Simulation summary

bare RuO2(110) surface, ordered monolayer of the alcohol C12H26O (R-OH → RO* + H*, R = dodecyl, H* on a surface anion)
functional: optB88-vdW on rev-vdW-DF2 geometries
remark: not checked against measurements; r2SCAN+rVV10's magnetism here may be an artefact; a small difference, which magnifies errors; at one density or more, without spin, though the layer may be magnetic
incremental reaction energy per added molecule (2.55 → 3.40 nm⁻², negative if exothermic): -2.5 eV

bare tetragonal SrTiO3(001), TiO2-ended, ordered monolayer of the thiol C6H6S (R-SH → RS* + H*, R = phenyl, H* on a surface anion)
functional: r²SCAN+rVV10 on rev-vdW-DF2 geometries
remark: not checked against measurements; a small difference, which magnifies errors; at one density or more, not every molecule is bonded to the surface; at one density or more, protons moved, so the layer isn't quite the equation's product
incremental reaction energy per added molecule (3.30 → 4.95 nm⁻², negative if exothermic): -0.6 eV

clean rhodium (111) surface, ordered monolayer of the carboxylic acid C7HF5O2 (R-COOH → RCOO* + ½ H2, R = pentafluorophenyl)
functional: r²SCAN+rVV10 on rev-vdW-DF2 geometries
remark: not checked against measurements; a small difference, which magnifies errors
incremental reaction energy per added molecule (2.68 → 3.22 nm⁻², negative if exothermic): -2.2 eV
incremental reaction energy per added molecule (3.22 → 4.02 nm⁻², negative if exothermic): -2.2 eV

bare NiAl(110), ordered monolayer of the alcohol C18H38O (R-OH → RO* + ½ H2, R = octadecyl)
functional: optB88-vdW on rev-vdW-DF2 geometries
remark: not checked against measurements; a small difference, which magnifies errors
incremental reaction energy per added molecule (3.46 → 4.33 nm⁻², negative if exothermic): -3.7 eV